Simulation summary

formula	symmetry	functional	remark	shortest wavelength at which a waveguide's dispersion is anomalous [nm]
orthorhombic GeSe	-	r2SCAN+D4 with the gap of HSE06	the shortest wavelength that was tried	997
wolframite-type ScTaO4	P2/c	MPB, on r2SCAN with the gap of HSE06	-	565